Computed values

ordered GaSe0.75S0.25 in #11 (temperature: 600, bands: hse06, carriers: holes, doping: 19) was studied in perturbation theory (r²SCAN), where its electronic permittivity, as AMSET was given it equals 6.5. Within perturbation theory (r²SCAN+U), Ca2W3O8 in Cm is found to have an electronic permittivity, as AMSET was given it of 5.6.